First-principles data

| Compound | Symmetry | Case | Theory | Result |
|---|---|---|---|---|
| Mo3N6Ta | No. 193 | face: (0 0 1), rich: N | DFT-r2SCAN | E_surf of the energetically preferred (001) termination in the N-rich limit 2.26 J/m2; (001) work function (most stable termination, N-rich limit) 3.51 eV |
| Al3Mo8N16 | No. 166 | face: (0 0 1), rich: N | DFT-r2SCAN | E_surf of the energetically preferred (001) termination in the N-rich limit 1.61 J/m2 |